Relaxed structures from a DFT study of these cases:
- Si on Ga's site with added H near the interface of Al2O3 on GaN(0001)
- Si on Ga's site near the interface of Al2O3 on GaN(0001)

They can include metastable forms and reference structures, such as a clean host or a free molecule. Learned potentials proposed many of the starting structures, and made any amorphous part.

A periodic cell (Al52Ga74H5N75O79Si), relaxed in r2SCAN:
286
Lattice="11.4785 0 0 -0.4415 11.47 0 -0.3313 -0.3754 23.6772" pbc="T T T"
N 7.853 5.498 0.046
N 0.784 10.089 0.034
N 8.73 2.46 0.115
N 2.515 4.013 0.076
N 10.942 4.787 0.136
N 6.536 0.173 0.224
N 0.319 1.687 0.188
N 4.744 6.26 0.167
N 1.667 7.063 0.248
N 6.959 8.553 0.152
N 3.898 9.361 0.182
N 10.036 7.835 0.301
N 9.15 10.887 0.29
Ga 5.154 1.485 0.667
Ga 2.141 2.2 0.689
Ga 7.343 3.74 0.685
Ga 2.538 10.628 0.735
Ga 10.463 3.008 0.78
Ga 4.305 4.464 0.756
Ga 1.215 5.246 0.81
Ga 9.565 6.008 0.818
Ga 6.547 6.753 0.782
Ga 3.469 7.564 0.806
Ga 0.334 8.363 0.845
Ga 5.663 9.829 0.821
Ga 10.961 11.336 0.808
Ga 8.295 0.732 0.856
Ga 8.674 9.084 0.902
N 5.179 1.442 2.648
N 2.083 2.219 2.65
N 10.488 2.975 2.732
N 7.38 3.731 2.686
N 4.298 4.48 2.718
N 6.519 6.793 2.742
N 3.419 7.54 2.734
N 5.641 9.856 2.749
N 2.538 10.625 2.688
N 8.291 0.693 2.779
N 1.211 5.27 2.751
N 9.6 6.024 2.771
N 0.346 8.342 2.782
N 8.711 9.094 2.828
N 10.953 11.374 2.752
Ga 3.412 0.954 3.309
Ga 3.858 9.338 3.34
Ga 6.502 0.185 3.362
Ga 0.341 1.699 3.365
Ga 8.711 2.486 3.379
Ga 5.625 3.2 3.357
Ga 2.534 3.98 3.361
Ga 10.927 4.751 3.396
Ga 7.824 5.502 3.375
Ga 4.75 6.265 3.36
Ga 1.659 7.049 3.4
Ga 10.052 7.813 3.41
Ga 6.935 8.579 3.431
Ga 0.814 10.124 3.418
Ga 9.179 10.887 3.415
N 3.354 1.008 5.228
N 6.55 0.185 5.292
N 0.316 1.689 5.337
N 8.725 2.474 5.338
N 5.623 3.185 5.317
N 2.514 4.007 5.324
N 7.834 5.517 5.33
N 4.751 6.261 5.315
N 3.845 9.263 5.253
N 10.922 4.746 5.354
N 1.63 7.046 5.361
N 10.066 7.822 5.373
N 6.934 8.606 5.374
N 0.839 10.127 5.364
N 9.205 10.88 5.375
Ga 4.309 4.473 5.928
Ga 3.42 7.537 5.933
Ga 8.286 0.679 5.959
Ga 5.133 1.354 5.982
Ga 2.077 2.222 5.953
Ga 10.484 2.961 5.984
Ga 7.375 3.727 5.96
Ga 1.2 5.269 5.991
Ga 9.598 6.029 5.971
Ga 6.512 6.805 5.955
Ga 0.355 8.368 5.987
Ga 8.714 9.094 5.982
Ga 5.541 9.915 5.992
Ga 2.672 10.668 6.006
Ga -0.495 11.365 5.992
H 4.167 11.11 6.703
N 8.293 0.657 7.925
N 2.081 2.202 7.93
N 7.409 3.741 7.919
N 4.297 4.52 7.879
N 9.614 6.033 7.929
N 6.531 6.805 7.906
N 3.409 7.582 7.895
N 8.749 9.083 7.938
N 5.16 1.486 7.953
N 10.513 2.925 7.954
N 1.194 5.29 7.97
N 0.359 8.457 8.008
N 5.627 9.853 7.964
N -0.441 11.264 8.02
N 2.325 10.573 8.059
Ga 5.621 3.253 8.53
Ga 2.558 3.988 8.537
Ga 4.753 6.307 8.49
Ga 6.962 8.601 8.539
Ga 3.829 9.37 8.546
Ga 6.486 0.199 8.568
Ga 3.399 0.924 8.586
Ga 0.354 1.655 8.635
Ga 8.72 2.444 8.552
Ga 10.893 4.739 8.587
Ga 7.836 5.529 8.563
Ga 1.676 7.08 8.585
Ga 10.046 7.801 8.598
Si 0.752 10.08 8.631
Ga 9.172 10.859 8.59
N 4.76 6.328 10.417
N 0.759 10.024 10.431
N 6.465 0.258 10.527
N 3.379 0.932 10.543
N 8.724 2.451 10.492
N 5.614 3.265 10.461
N 2.583 3.982 10.5
N 7.8 5.536 10.529
N 10.05 7.754 10.546
N 6.971 8.663 10.474
N 3.83 9.376 10.488
N 9.191 10.883 10.532
N 0.327 1.63 10.623
N 10.86 4.742 10.562
N 1.68 7.039 10.564
Ga 1.208 5.218 11.005
Ga 10.459 2.928 11.149
Ga 7.378 3.723 11.06
Ga 4.358 4.568 11.079
Ga 6.491 6.867 11.084
Ga 3.476 7.592 11.1
Ga 8.746 9.108 11.108
Ga 5.612 9.928 11.075
Ga 8.256 0.672 11.192
Ga 5.12 1.532 11.185
Ga 2.106 2.22 11.19
Ga 0.312 8.229 11.241
Ga 2.519 10.617 11.171
Ga 9.518 6.017 11.283
Ga -0.542 11.275 11.275
H 8.316 0.603 12.724
O 1.101 5.024 12.836
O 6.555 7.381 12.85
O 7.302 3.359 12.882
O 4.765 4.795 12.92
O 3.858 7.518 12.9
O 9.055 8.95 12.929
O 5.299 10.012 12.888
O 4.72 1.968 12.97
O 1.824 2.444 13.021
O -0.24 10.662 13.037
O 10.393 3.002 13.085
O 9.02 6.129 13.14
O 0.216 7.845 13.144
O 2.521 10.812 13.052
Al 8.114 7.663 13.671
Al 5.596 3.325 13.755
Al 0.521 3.578 13.792
Al 5.27 8.403 13.816
Al 8.723 2.907 13.889
Al 4.019 6.077 13.925
Al 0.834 6.374 13.935
Al 4.118 10.919 13.955
Al 10.552 9.179 14.069
Al 1.115 11.114 14.276
Al 2.892 2.376 14.459
O 8.653 1.336 14.752
O -0.286 5.23 14.833
O 2.417 6.199 14.763
Al 9.339 5.739 14.919
O 6.95 8.631 14.856
O 5.547 0.474 15.006
O 4.121 3.605 14.994
O 4.221 9.436 14.98
O 0.416 0.767 15.142
O 5.063 6.873 15.075
O 9.649 7.628 15.101
O 3.078 0.706 15.163
O 6.647 2.982 15.231
O 8.967 4.024 15.183
O 0.694 9.607 15.215
O 9.435 10.249 15.2
O 1.394 3.115 15.335
Al 10.143 0.503 15.364
Al 7.028 1.179 15.594
O 7.517 5.952 15.646
Al 7.956 9.646 15.938
Al 6.49 7.327 16.131
Al 7.453 4.228 16.29
Al 4.513 0.841 16.5
Al 2.415 6.5 16.509
Al 0.642 1.977 16.613
Al -0.163 5.084 16.641
O 7.262 11.101 16.561
Al 4.332 3.964 16.723
Al 4.062 9.167 16.671
O 10.34 1.454 16.825
O 2.583 8.222 16.846
O 0.733 6.53 16.892
Al 0.963 9.088 16.881
O 9.719 5.832 16.952
Al 9.612 7.617 17.028
O 7.962 8.277 17.078
O 6.152 1.443 17.21
O 3.812 2.362 17.271
O 5.913 4.529 17.367
O 3.214 5.214 17.411
O 5.324 8.068 17.356
O 10.751 8.919 17.431
O 0.01 3.564 17.492
O 3.976 10.763 17.465
O 8.504 3.822 17.768
Al 9.565 2.462 18.016
Al 7.15 0.37 18.083
O 1.513 1.381 18.092
O 1.544 9.853 18.464
Al 9.051 5.364 18.695
O 8.5 1.195 18.752
Al 3.298 2.321 18.964
O 9.687 7.228 18.995
Al 5.065 7.684 19.07
Al 10.261 9.315 19.117
Al 1.527 -0.021 19.196
Al 5.885 4.642 19.199
O 2.13 3.676 19.344
O 5.904 10.803 19.257
O -0.637 11.03 19.308
Al 0.307 3.484 19.38
O 10.706 4.971 19.425
Al 2.921 5.323 19.375
O 4.64 6.015 19.413
O 3.738 8.82 19.423
O 8.672 10.13 19.354
Al 4.088 10.661 19.367
O 10.568 2.206 19.493
O 1.665 6.645 19.455
O 3.387 0.607 19.599
Al 1.933 8.451 19.647
Al 9.86 0.512 19.685
O 4.801 3.273 19.664
O 7.529 5.21 19.703
Al -0.207 6.672 19.817
O 6.494 8.098 19.939
Al 7.107 9.691 19.872
O 0.103 8.506 20.075
O 1.572 -0.28 21.132
O 6.725 2.089 21.338
O 0.527 3.64 21.307
O 3.04 5.139 21.297
O 3.97 10.625 21.324
O 9.317 0.634 21.416
O 3.394 2.291 21.548
O 5.8 4.774 21.524
O 2.03 8.652 21.467
Al 5.232 2.941 21.557
O 8.957 3.859 21.582
O 10.768 6.317 21.555
O 7.235 9.761 21.641
Al 3.154 0.462 21.677
Al 7.596 5.132 21.655
O 8.015 6.92 21.728
O 4.823 7.642 21.739
O 10.016 9.263 21.74
Al 0.467 9.594 21.767
Al 8.337 2.136 21.906
Al 2.226 3.65 21.868
Al 10.599 4.52 21.935
Al 6.626 8.069 21.894
Al 4.472 5.895 21.986
Al 3.656 9.004 22.008
Al 8.758 10.48 22.15
Al 9.62 7.527 22.153
H -0.048 1.285 22.844
H 6.247 -0.23 22.881
H 1.319 6.714 22.905
N 3.082 0.515 23.644
N 5.253 2.868 23.643

A periodic cell (Al52Ga74H5N75O79Si, charge +1, net moment 1 μB), relaxed in r2SCAN:
286
Lattice="11.4785 0 0 -0.4415 11.47 0 -0.3313 -0.3754 23.6772" pbc="T T T"
N 7.862 5.497 0.033
N 0.794 10.081 0.019
N 8.737 2.454 0.095
N 2.527 4.003 0.086
N 10.948 4.791 0.107
N 6.967 8.553 0.149
N 6.549 0.166 0.218
N 0.342 1.689 0.195
N 4.754 6.268 0.153
N 1.689 7.068 0.235
N 3.914 9.359 0.176
N 10.045 7.833 0.289
N 9.154 10.885 0.274
Ga 5.178 1.483 0.638
Ga 2.166 2.192 0.694
Ga 10.467 3.017 0.739
Ga 7.359 3.738 0.661
Ga 4.33 4.471 0.72
Ga 2.546 10.61 0.71
Ga 8.306 0.731 0.841
Ga 1.215 5.256 0.768
Ga 9.573 6.007 0.796
Ga 6.559 6.75 0.763
Ga 3.487 7.571 0.806
Ga 0.342 8.354 0.82
Ga 5.673 9.825 0.819
Ga 10.965 11.325 0.766
Ga 8.685 9.083 0.882
N 5.217 1.442 2.635
N 2.119 2.201 2.723
N 10.49 2.984 2.697
N 7.4 3.731 2.669
N 4.336 4.499 2.684
N 1.214 5.288 2.716
N 6.538 6.789 2.728
N 2.542 10.596 2.68
N 10.95 11.358 2.715
N 8.3 0.69 2.776
N 9.614 6.018 2.753
N 3.439 7.558 2.753
N 0.353 8.332 2.762
N 8.726 9.09 2.813
N 5.65 9.854 2.762
Ga 3.491 0.883 3.25
Ga 0.295 1.68 3.28
Ga 5.65 3.215 3.32
Ga 2.57 4.05 3.264
Ga 4.776 6.279 3.35
Ga 6.525 0.179 3.362
Ga 8.722 2.487 3.366
Ga 10.94 4.752 3.377
Ga 7.843 5.499 3.357
Ga 1.671 7.057 3.389
Ga 10.061 7.802 3.39
Ga 6.959 8.566 3.402
Ga 3.876 9.347 3.367
Ga 0.797 10.11 3.375
Ga 9.181 10.878 3.399
N 6.53 0.177 5.319
N 3.469 0.884 5.256
N 0.33 1.673 5.29
N 8.749 2.466 5.33
N 5.645 3.216 5.291
N 2.557 4.036 5.258
N 10.947 4.736 5.341
N 7.854 5.513 5.316
N 4.764 6.287 5.31
N 6.966 8.587 5.35
N 3.859 9.356 5.336
N 0.786 10.107 5.328
Ga 2.143 2.21 5.356
N 1.657 7.049 5.354
N 10.073 7.806 5.357
N 9.204 10.879 5.364
Ga 5.207 1.443 5.949
Ga 4.333 4.499 5.925
Ga 8.298 0.678 5.966
Ga 10.51 2.96 5.99
Ga 7.412 3.734 5.955
Ga 1.214 5.266 5.988
Ga 9.614 6.017 5.969
Ga 6.535 6.792 5.951
Ga 3.436 7.557 5.951
Ga 0.347 8.336 5.982
Ga 8.741 9.085 5.974
Ga 5.634 9.867 5.959
Ga 2.527 10.608 5.971
Ga -0.512 11.366 5.997
H 1.835 2.143 7.232
N 8.309 0.653 7.925
N 5.146 1.423 7.9
N 7.407 3.729 7.91
N 4.301 4.5 7.871
N 9.627 6.024 7.925
N 6.538 6.807 7.898
N 3.419 7.565 7.902
N 8.751 9.079 7.926
N 5.598 9.882 7.911
N 10.528 2.911 7.96
N 1.205 5.283 7.964
N 0.377 8.465 7.995
N 2.383 10.583 7.982
N -0.417 11.27 8.02
N 2.055 2.199 8.222
Ga 5.623 3.222 8.519
Ga 4.77 6.293 8.497
Ga 6.955 8.609 8.523
Ga 6.513 0.192 8.569
Ga 3.434 0.891 8.648
Ga 8.725 2.444 8.561
Ga 2.574 4.045 8.604
Ga 10.902 4.732 8.605
Ga 7.844 5.526 8.568
Ga 1.679 7.076 8.595
Ga 10.052 7.797 8.603
Ga 3.847 9.338 8.555
Si 0.783 10.083 8.617
Ga 9.181 10.843 8.597
Ga 0.267 1.625 8.773
N 5.622 3.248 10.442
N 4.773 6.317 10.417
N 0.793 10.034 10.41
N 6.481 0.247 10.513
N 8.734 2.445 10.497
N 2.599 3.986 10.545
N 7.81 5.532 10.528
N 10.061 7.754 10.546
N 6.973 8.665 10.452
N 3.841 9.369 10.484
N 9.208 10.874 10.531
N 3.4 0.918 10.575
N 10.87 4.736 10.575
N 1.688 7.035 10.567
N 0.319 1.62 10.714
Ga 1.213 5.219 11.035
Ga 7.385 3.718 11.063
Ga 4.381 4.559 11.1
Ga 6.502 6.866 11.081
Ga 3.486 7.58 11.105
Ga 8.751 9.1 11.109
Ga 5.622 9.923 11.08
Ga 8.271 0.663 11.196
Ga 5.152 1.52 11.2
Ga 2.122 2.216 11.241
Ga 10.451 2.935 11.2
Ga 0.324 8.227 11.25
Ga 2.536 10.604 11.202
Ga 9.526 6.015 11.297
Ga -0.533 11.255 11.306
H 8.31 0.579 12.726
O 6.565 7.394 12.839
O 7.31 3.362 12.882
O 4.785 4.788 12.932
O 1.101 5.027 12.857
O 3.866 7.509 12.901
O 9.061 8.947 12.928
O 5.305 10.01 12.886
O 4.773 1.943 12.966
O -0.222 10.641 13.047
O 1.834 2.458 13.063
O 10.386 3.012 13.117
O 9.019 6.128 13.148
O 2.53 10.81 13.071
O 0.223 7.844 13.151
Al 8.118 7.665 13.675
Al 5.603 3.313 13.764
Al 0.509 3.592 13.822
Al 5.278 8.398 13.821
Al 8.712 2.911 13.913
Al 4.026 6.07 13.934
Al 0.839 6.38 13.955
Al 4.134 10.918 13.959
Al 10.558 9.17 14.082
Al 1.124 11.114 14.297
Al 2.857 2.388 14.531
O 8.653 1.331 14.755
O -0.286 5.229 14.842
O 2.426 6.196 14.776
Al 9.339 5.74 14.929
O 6.957 8.63 14.858
O 5.547 0.472 15.017
O 4.122 3.599 15
O 4.228 9.432 14.98
O 0.413 0.771 15.147
O 5.077 6.872 15.071
O 9.66 7.627 15.106
O 3.067 0.71 15.185
O 6.661 2.981 15.233
O 8.976 4.024 15.205
O 0.702 9.608 15.227
O 9.439 10.244 15.203
Al 10.14 0.498 15.37
O 1.372 3.129 15.376
Al 7.031 1.174 15.602
O 7.525 5.951 15.65
Al 7.959 9.646 15.945
Al 6.498 7.326 16.136
Al 7.46 4.229 16.303
Al 4.516 0.836 16.508
Al 2.418 6.492 16.524
Al 0.626 1.967 16.634
Al -0.166 5.07 16.648
O 7.265 11.102 16.568
Al 4.343 3.963 16.73
Al 4.065 9.161 16.672
O 10.335 1.434 16.841
O 0.739 6.504 16.911
O 2.584 8.217 16.855
Al 0.972 9.098 16.892
O 9.723 5.832 16.965
Al 9.62 7.617 17.033
O 7.969 8.276 17.082
O 6.151 1.445 17.216
O 3.81 2.36 17.266
O 5.919 4.53 17.37
O 3.226 5.21 17.421
O 5.326 8.061 17.356
O 10.762 8.914 17.437
O -0.022 3.551 17.511
O 3.978 10.757 17.467
O 8.504 3.823 17.782
Al 9.573 2.467 18.025
Al 7.153 0.377 18.09
O 1.518 1.386 18.107
O 1.557 9.857 18.471
Al 9.055 5.365 18.703
O 8.501 1.2 18.76
Al 3.284 2.315 18.953
O 9.698 7.23 19.006
Al 5.072 7.68 19.07
Al 10.266 9.309 19.122
Al 1.531 -0.023 19.205
Al 5.886 4.641 19.201
O 2.127 3.674 19.346
O 5.907 10.802 19.256
O -0.63 11.023 19.311
Al 0.307 3.474 19.391
Al 2.925 5.317 19.376
O 4.642 6.015 19.428
O 3.749 8.819 19.43
O 8.678 10.129 19.354
Al 4.094 10.66 19.364
O 10.572 2.196 19.505
O 10.703 4.963 19.456
O 1.675 6.643 19.46
O 3.392 0.607 19.603
Al 1.946 8.447 19.646
Al 9.864 0.506 19.679
O 4.793 3.274 19.658
O 7.529 5.217 19.703
Al -0.193 6.672 19.816
O 6.505 8.092 19.933
Al 7.111 9.688 19.862
O 0.117 8.508 20.077
O 1.579 -0.28 21.137
O 6.726 2.079 21.322
O 0.534 3.624 21.314
O 3.04 5.132 21.303
O 3.98 10.628 21.327
O 9.322 0.63 21.41
Al 5.236 2.936 21.534
O 5.804 4.766 21.519
O 2.042 8.649 21.467
O 3.401 2.286 21.556
O 8.956 3.856 21.57
Al 7.599 5.131 21.641
O 10.786 6.324 21.556
O 7.234 9.76 21.633
Al 3.163 0.459 21.666
O 8.021 6.919 21.725
O 4.835 7.643 21.735
O 10.02 9.262 21.73
Al 0.474 9.586 21.748
Al 8.34 2.13 21.88
Al 2.232 3.64 21.865
Al 10.6 4.524 21.898
Al 6.633 8.068 21.883
Al 4.479 5.897 21.965
Al 3.67 9.003 21.996
Al 9.627 7.527 22.137
Al 8.759 10.476 22.131
H 0.004 1.297 22.849
H 6.263 -0.25 22.875
H 1.359 6.733 22.892
N 5.269 2.864 23.629
N 3.095 0.51 23.654

A periodic cell (Al52Ga74H5N75O79Si, charge +1, net moment 1 μB), relaxed in r2SCAN:
286
Lattice="11.4785 0 0 -0.4415 11.47 0 -0.3313 -0.3754 23.6772" pbc="T T T"
N 7.861 5.5 0.044
N 0.794 10.09 0.039
N 8.739 2.46 0.114
N 2.524 4.008 0.086
N 10.952 4.789 0.131
N 6.538 0.175 0.237
N 0.336 1.692 0.195
N 4.747 6.267 0.173
N 6.962 8.556 0.156
N 3.904 9.366 0.19
N 1.684 7.064 0.255
N 10.043 7.834 0.294
N 9.153 10.891 0.287
Ga 5.159 1.487 0.672
Ga 2.159 2.196 0.703
Ga 7.353 3.741 0.674
Ga 2.546 10.63 0.738
Ga 10.473 3.012 0.77
Ga 4.312 4.47 0.751
Ga 1.223 5.246 0.804
Ga 9.573 6.007 0.806
Ga 6.555 6.752 0.772
Ga 3.48 7.576 0.819
Ga 0.34 8.358 0.828
Ga 5.668 9.83 0.826
Ga 10.964 11.34 0.791
Ga 8.299 0.735 0.85
Ga 8.683 9.086 0.886
N 5.184 1.444 2.67
N 2.111 2.204 2.682
N 10.503 2.974 2.727
N 7.396 3.732 2.68
N 4.307 4.492 2.718
N 6.53 6.789 2.736
N 2.542 10.626 2.708
N 10.951 11.379 2.739
N 8.288 0.694 2.782
N 1.226 5.27 2.751
N 9.613 6.019 2.762
N 3.434 7.566 2.763
N 0.352 8.331 2.768
N 8.724 9.092 2.816
N 5.647 9.858 2.767
Ga 3.432 0.938 3.341
Ga 5.641 3.218 3.332
Ga 6.508 0.188 3.365
Ga 0.352 1.699 3.356
Ga 8.726 2.488 3.369
Ga 2.548 3.983 3.356
Ga 10.941 4.751 3.387
Ga 7.84 5.501 3.361
Ga 4.763 6.275 3.354
Ga 1.669 7.05 3.396
Ga 10.061 7.806 3.393
Ga 6.954 8.569 3.402
Ga 3.868 9.36 3.368
Ga 0.795 10.114 3.377
Ga 9.178 10.887 3.394
N 6.52 0.182 5.321
N 3.42 0.928 5.316
N 0.345 1.683 5.329
N 8.741 2.47 5.331
N 5.642 3.222 5.3
N 2.537 3.992 5.32
N 10.942 4.745 5.348
N 7.851 5.518 5.319
N 4.758 6.291 5.313
N 3.86 9.36 5.333
N 0.783 10.107 5.323
N 1.654 7.055 5.359
N 10.072 7.812 5.359
N 6.962 8.588 5.35
N 9.188 10.88 5.355
Ga 5.187 1.445 5.946
Ga 4.315 4.5 5.923
Ga 6.529 6.794 5.949
Ga 3.434 7.564 5.948
Ga 8.289 0.683 5.958
Ga 2.104 2.21 5.96
Ga 10.508 2.958 5.979
Ga 7.407 3.737 5.953
Ga 1.221 5.266 5.987
Ga 9.613 6.023 5.966
Ga 0.348 8.345 5.985
Ga 8.738 9.089 5.969
Ga 5.632 9.872 5.954
Ga 2.529 10.621 5.953
Ga -0.523 11.371 5.968
N 8.31 0.659 7.917
N 5.161 1.431 7.898
N 2.098 2.224 7.917
N 10.532 2.926 7.948
N 7.419 3.735 7.907
N 4.315 4.51 7.869
N 9.628 6.036 7.921
N 6.541 6.812 7.895
N 3.425 7.569 7.899
N 8.752 9.084 7.921
N 5.606 9.886 7.906
N 2.405 10.566 7.949
N 1.207 5.295 7.963
N 0.384 8.477 7.995
N -0.441 11.257 7.97
Ga 8.74 2.447 8.549
Ga 5.631 3.229 8.505
Ga 2.57 4.001 8.539
Ga 4.771 6.294 8.49
Ga 6.96 8.614 8.516
Ga 3.852 9.345 8.541
Ga 6.514 0.199 8.559
Ga 3.402 0.94 8.583
Ga 0.372 1.655 8.637
Ga 10.907 4.742 8.585
Ga 7.849 5.532 8.559
Ga 1.682 7.084 8.585
Ga 10.062 7.81 8.592
Si 0.795 10.116 8.604
Ga 9.188 10.855 8.579
H 1.652 0.368 9.482
N 5.63 3.257 10.43
N 4.777 6.322 10.41
N 6.979 8.671 10.445
N 0.795 10.011 10.415
N 6.493 0.251 10.503
N 3.415 0.933 10.548
N 8.737 2.453 10.484
N 2.598 3.98 10.499
N 7.813 5.538 10.519
N 10.062 7.758 10.536
N 3.848 9.374 10.472
N 9.217 10.882 10.515
N 0.334 1.646 10.647
N 10.872 4.748 10.556
N 1.695 7.035 10.558
Ga 1.222 5.216 11.008
Ga 7.39 3.725 11.051
Ga 4.376 4.559 11.073
Ga 6.505 6.871 11.074
Ga 3.49 7.586 11.093
Ga 8.758 9.109 11.098
Ga 5.629 9.928 11.072
Ga 8.282 0.671 11.184
Ga 5.169 1.527 11.179
Ga 2.129 2.226 11.217
Ga 10.461 2.942 11.16
Ga 0.325 8.216 11.243
Ga 2.55 10.61 11.189
Ga 9.529 6.021 11.283
Ga -0.525 11.273 11.28
H 8.333 0.587 12.713
O 1.107 5.029 12.834
O 6.57 7.398 12.831
O 4.787 1.933 12.948
O 7.313 3.366 12.87
O 4.773 4.782 12.913
O 3.872 7.517 12.889
O 9.067 8.954 12.916
O 5.308 10.018 12.876
O 1.839 2.458 13.041
O -0.22 10.659 13.028
O 10.393 3.013 13.087
O 9.028 6.133 13.133
O 0.226 7.845 13.14
O 2.535 10.818 13.054
Al 8.126 7.671 13.667
Al 5.603 3.311 13.75
Al 0.512 3.595 13.801
Al 5.281 8.407 13.813
Al 8.721 2.912 13.893
Al 4.032 6.075 13.917
Al 0.845 6.378 13.939
Al 4.136 10.93 13.95
Al 10.561 9.18 14.07
Al 1.125 11.12 14.284
Al 2.854 2.389 14.518
O 8.657 1.335 14.742
O -0.28 5.229 14.827
O 2.432 6.197 14.759
O 6.959 8.635 14.849
Al 9.345 5.743 14.917
O 5.551 0.477 15.014
O 4.125 3.591 14.988
O 4.232 9.442 14.971
O 0.416 0.773 15.141
O 5.079 6.876 15.059
O 9.658 7.631 15.093
O 3.072 0.71 15.168
O 6.661 2.984 15.222
O 8.978 4.026 15.185
O 0.7 9.611 15.212
O 9.441 10.249 15.192
Al 10.142 0.504 15.363
O 1.372 3.129 15.356
Al 7.036 1.181 15.596
O 7.527 5.955 15.638
Al 7.962 9.65 15.937
Al 6.499 7.33 16.126
Al 7.462 4.232 16.288
Al 4.521 0.841 16.504
Al 2.424 6.5 16.508
Al 0.628 1.974 16.628
Al -0.158 5.078 16.638
O 7.272 11.107 16.562
Al 4.342 3.965 16.719
Al 4.069 9.169 16.663
O 10.335 1.446 16.831
O 2.589 8.224 16.838
O 0.742 6.521 16.884
Al 0.971 9.093 16.881
O 9.727 5.834 16.95
Al 9.619 7.619 17.026
O 7.969 8.279 17.072
O 6.158 1.45 17.211
O 3.813 2.364 17.264
O 5.328 8.066 17.348
O 5.92 4.532 17.36
O 3.224 5.213 17.407
O 10.759 8.919 17.428
O -0.006 3.56 17.501
O 3.981 10.762 17.464
O 8.507 3.827 17.77
Al 9.57 2.467 18.022
Al 7.156 0.377 18.086
O 1.518 1.385 18.096
O 1.551 9.855 18.465
Al 9.056 5.367 18.696
O 8.503 1.2 18.759
Al 3.294 2.321 18.955
O 9.693 7.228 18.995
Al 5.069 7.684 19.064
Al 10.269 9.318 19.114
Al 1.533 -0.02 19.199
Al 5.888 4.643 19.191
O 2.132 3.678 19.343
O 5.909 10.806 19.256
O -0.631 11.031 19.308
Al 0.309 3.484 19.387
O 10.707 4.971 19.438
Al 2.925 5.323 19.374
O 4.644 6.016 19.415
O 3.744 8.821 19.426
O 8.679 10.13 19.359
Al 4.094 10.661 19.365
O 10.573 2.204 19.499
O 1.67 6.646 19.454
O 3.392 0.61 19.601
Al 1.94 8.451 19.648
Al 9.865 0.513 19.685
O 4.802 3.275 19.66
O 7.53 5.211 19.703
Al -0.2 6.674 19.817
O 6.495 8.1 19.939
Al 7.11 9.693 19.871
O 0.109 8.509 20.077
O 1.579 -0.278 21.137
O 6.728 2.09 21.345
O 0.534 3.636 21.313
O 3.041 5.139 21.303
O 3.976 10.627 21.329
O 9.323 0.636 21.417
Al 5.234 2.943 21.548
O 5.8 4.773 21.534
O 2.035 8.651 21.472
O 3.404 2.292 21.558
O 8.961 3.861 21.583
Al 7.598 5.133 21.646
O 10.778 6.321 21.558
O 7.237 9.762 21.642
Al 3.162 0.463 21.675
O 8.017 6.922 21.729
O 4.827 7.644 21.747
O 10.024 9.266 21.746
Al 0.473 9.595 21.763
Al 8.344 2.137 21.9
Al 2.232 3.647 21.871
Al 10.605 4.524 21.925
Al 6.628 8.072 21.889
Al 4.474 5.898 21.986
Al 3.661 9.006 22.009
Al 9.624 7.529 22.144
Al 8.761 10.482 22.143
H 6.242 -0.23 22.893
H -0.015 1.298 22.85
H 1.352 6.714 22.911
N 3.091 0.515 23.655
N 5.26 2.867 23.655
